Simulation summary

formula  space group  case  functional  remark  result
tetragonal Cd2Hg2ZnSe5  I-4m2  uniaxial strain ε = +1% along [001]  PET-OMAD-S (machine-learned potential)  -  energy relative to the unstrained cell 0.219 meV/atom; uniaxial stress, positive in tension 0.264 GPa
monoclinic Pt5Cu7  Cm  -3% (001) biaxial strain  CHGNet 0.3.0 (machine-learned potential)  -  energy relative to the unstrained cell 9.892 meV/atom; mean in-plane stress, positive in tension -3.997 GPa
monoclinic Mg4La4N4SO3  Cm  +4.5% (001) biaxial strain  PBEsol  -  energy relative to the unstrained cell 17.88 meV/atom; mean in-plane stress, positive in tension 3.728 GPa
triclinic Pd8Ni3Pt  P1  uniaxial strain ε = +1.6% along [100]  EAM (force field)  -  energy relative to the unstrained cell 1.326 meV/atom; uniaxial stress, positive in tension 1.874 GPa
trigonal CaRhO6Br  P312  -2.4% (0001) biaxial strain  r2SCAN  -  energy relative to the unstrained cell 15.69 meV/atom; mean in-plane stress, positive in tension -8.389 GPa
triclinic MgCdHg2Se4  P-1  +1.2% (010) biaxial strain  PET-MAD-S 1.6 (machine-learned potential)  -  energy relative to the unstrained cell 0.913 meV/atom; mean in-plane stress, positive in tension 0.436 GPa
hexagonal Sr2Au2PAs  P-6m2  uniaxial strain ε = +1.2% along [11-20]  PBEsol  -  energy relative to the unstrained cell 1.325 meV/atom; uniaxial stress, positive in tension 1.542 GPa
geikielite (MgTiO3)  R-3  -4.5% strain along the [0001] axis, no transverse cell relaxation  r2SCAN  -  energy relative to the unstrained cell 20.23 meV/atom; uniaxial stress, positive in tension -13.88 GPa
rhombohedral InAl4As4Sb  R3m  -0.5% (0001) biaxial strain  GFN1-xTB (tight binding)  -  energy relative to the unstrained cell 0.439 meV/atom; mean in-plane stress, positive in tension -0.571 GPa
monoclinic Ca2MoO5  C2  -1.5% (001) biaxial strain  r2SCAN  -  energy relative to the unstrained cell 2.915 meV/atom; mean in-plane stress, positive in tension -1.823 GPa
orthorhombic Nb6Cr2Sn  Imm2  under biaxial strain of +3% in the (001) plane, other dimensions fixed  PET-MAD-S 1.6 (machine-learned potential)  -  energy relative to the unstrained cell 29.18 meV/atom; mean in-plane stress, positive in tension 8.779 GPa
powellite (CaMoO4)  -  +2% (001) biaxial strain  PBEsol  -  energy relative to the unstrained cell 4.544 meV/atom; mean in-plane stress, positive in tension 2.983 GPa
C6Br4O6Ru2  C2/m  +2.4% shear strain between [100] and [010]  rVV10  -  energy relative to the unstrained cell 0.194 meV/atom; shear stress 0.135 GPa
monoclinic SnGe4SiN8  Pm  +1.8% shear, axes [100] and [010]  PBEsol  -  energy relative to the unstrained cell 0.661 meV/atom; shear stress 0.915 GPa
Fe4IrAl5  P4/mmm  +0.8% biaxial strain in the (001) plane  PET-OMat-S (machine-learned potential)  -  energy relative to the unstrained cell 1.067 meV/atom; mean in-plane stress, positive in tension 1.719 GPa
Sn6Ge5Si  P3m1  -2.4% biaxial strain in the (0001) plane  r2SCAN  doubtful  energy relative to the unstrained cell 12.71 meV/atom
monoclinic In2PAs  Pm  under biaxial strain of +1.5% in the (100) plane, other dimensions fixed  PET-OMAD-S (machine-learned potential)  -  energy relative to the unstrained cell 5.056 meV/atom; mean in-plane stress, positive in tension 1.949 GPa
rhombohedral Cd5Zn2Se3Te4  R3m  +2.25% shear, axes [1-100] and [11-20]  PBEsol  -  energy relative to the unstrained cell 0.915 meV/atom; shear stress 0.433 GPa
rhombohedral LiYTi2O6  R3  uniaxial strain ε = +0.5% along [11-20]  r2SCAN  -  energy relative to the unstrained cell 0.146 meV/atom; uniaxial stress, positive in tension 0.954 GPa
orthorhombic CaMn2O5  Pmmn  uniaxial strain ε = +2% along [001]  SevenNet-0 (machine-learned potential)  -  energy relative to the unstrained cell 1.359 meV/atom; uniaxial stress, positive in tension 1.865 GPa
orthorhombic Zr4In2AlGa  Cmmm  -2% (001) biaxial strain  PET-OMat-S (machine-learned potential)  -  energy relative to the unstrained cell 8.271 meV/atom; mean in-plane stress, positive in tension -3.243 GPa
triclinic C4H5NO4S  P-1  +1.5% (001) biaxial strain  rVV10  -  energy relative to the unstrained cell 0.269 meV/atom; mean in-plane stress, positive in tension 0.301 GPa
orthorhombic Sc4S3  Cmmm  +3.38% shear, axes [010] and [100]  PET-MAD-S 1.6 (machine-learned potential)  -  energy relative to the unstrained cell 3.477 meV/atom; shear stress 1.704 GPa
defect chalcopyrite CdAl2Se4  I-4  -0.8% (001) biaxial strain  SevenNet-0+D3(BJ) (machine-learned potential)  -  energy relative to the unstrained cell 0.452 meV/atom; mean in-plane stress, positive in tension -0.357 GPa
trigonal NaLiSc2S4  P3m1  -4.5% (0001) biaxial strain  PET-OMAD-S (machine-learned potential)  -  energy relative to the unstrained cell 35.55 meV/atom; mean in-plane stress, positive in tension -7.188 GPa
orthorhombic Ag2Zn5Al  Pbam  under biaxial strain of +3% in the (010) plane, other dimensions fixed  SevenNet-l3i5 (machine-learned potential)  -  energy relative to the unstrained cell 12.57 meV/atom; mean in-plane stress, positive in tension 3.853 GPa
tetragonal CsSnBr3  -  +1.5% (001) biaxial strain  r2SCAN  -  energy relative to the unstrained cell 1.897 meV/atom; mean in-plane stress, positive in tension 0.564 GPa
monoclinic NbP2  C2/m  under biaxial strain of -3% in the (010) plane, other dimensions fixed  HSE06  -  energy relative to the unstrained cell 46.91 meV/atom; mean in-plane stress, positive in tension -16.26 GPa
monoclinic K4CuAgSbBi  Cm  uniaxial strain ε = +1.5% along [001]  PET-OMAD-S (machine-learned potential)  -  energy relative to the unstrained cell 0.403 meV/atom; uniaxial stress, positive in tension 0.260 GPa
Au3Cu7  C2/m  +2.4% uniaxial strain along [100], other dimensions held  r2SCAN  doubtful  energy relative to the unstrained cell 5.209 meV/atom
cubic Sr2AlNbO6  Fm-3m  +1.5% (111) biaxial strain  r2SCAN  -  energy relative to the unstrained cell 6.453 meV/atom; mean in-plane stress, positive in tension 5.713 GPa
wurtzite GaAs  P63mc  +5.4% shear, axes [0001] and [1-100]  PBEsol+D3(BJ)  -  energy relative to the unstrained cell 7.049 meV/atom; shear stress 1.851 GPa